Calculated properties

Task: estimate the r²SCAN result for the (112̄0) facet of Ta₅Al₃C (tantalum aluminum carbide) (space group P6₃/mcm).
Answer: surface energy per unit area 2.49 J/m²

Task: estimate the r²SCAN result for the (1 1 0) facet of FeAl₃ intermetallic (space group P4₂/mnm) (NSP calculation).
Answer: surface energy per unit area 1.98 J/m²

Task: estimate the r²SCAN result for the (0 0 1) facet of Hf₂Si (hafnium silicide) (space group I4/mcm).
Answer: surface energy per unit area 2.38 J/m²

Q: What does r²SCAN give for the (0 0 1) facet of ZnSnGeAsP (space group P1) (remark: may be polar)?
A: The surface energy per unit area is 0.59 J/m².

Q: What does r²SCAN give for the (0001) facet of NaScTe₂ (sodium scandium telluride) (space group R3̄m)?
A: The surface energy per unit area is 0.43 J/m².

Task: estimate the r2SCAN+rVV10 result for the (2 3 0) facet of AgCu₂PS₄ (space group Pmn2₁).
Answer: surface energy per unit area 0.45 J/m²

Q: What does r²SCAN give for the (1 0 2) facet of SrZnAsF (space group P4/nmm)?
A: The surface energy per unit area is 0.55 J/m².

Q: What does r2SCAN+rVV10 give for the (1 0 2) facet of In₂PbSe (indium lead selenide) (space group I4̄2d)?
A: The surface energy per unit area is 0.43 J/m².

Task: estimate the r2SCAN+U result for the (101̄4) facet of Bi₂CuFeO₆ (bismuth copper iron oxide) (space group R3).
Answer: surface energy per unit area 0.98 J/m²

Task: estimate the r²SCAN result for the (1 2 0) facet of TaNiAl intermetallic (space group Amm2).
Answer: surface energy per unit area 2.50 J/m²

Task: estimate the r²SCAN result for the (11-26) surface of Cr3N2 (space group R-3c).
Answer: surface energy per unit area 1.64 J/m²

Task: estimate the r²SCAN result for the (1 1 0) facet of Th₂In intermetallic (space group I4/mcm).
Answer: surface energy per unit area 1.28 J/m²